Calculated properties

PBEsol on HSE06 geometries run on silicon, C–vacancy pair, charge +1, spin 1/2, about C3v symmetry, nucleus: Si with 4 Si at 2.35 to 2.36 Å, 6.16 Å from the atom with the most spin, mean of 3 alike (remark: sensitive to the k-mesh) finished: Voronoi spin population of the atom = 0.009 electrons